DFT results

According to r2SCAN meta-GGA, In on CdSe(0001) has an interface energy of -0.07 J/m2.
According to r2SCAN+rVV10 with HSE06 band edges, dicalcium silicide (001) (Pnma)/strontium tungstate (112) (I4_1/a) has a valence band offset of the film with respect to the substrate of 5.50 eV and a conduction band offset of the film with respect to the substrate of 0.23 eV.
At the r2SCAN+rVV10 level, vanadium(110) deposited on Li-terminated lithium aluminate (101) (remark: this method failed a lab check: a work of adhesion's change between two substrates) shows a reversible work per unit area to separate the interface into two free surfaces of 1.31 J/m2, an effective work of adhesion min(W_sep, 2γ_metal) of 1.31 J/m2 and a Young contact angle θY of 124 deg.
At the r2SCAN meta-GGA level, In in place of Si at the interface of Er3Si5(0001) on Si(111) (0.65×10¹⁴ per cm²) (remark: an idealized interface; this method failed its lab check) shows a change in n-type Schottky barrier height (doped − undoped) of 0.09 eV.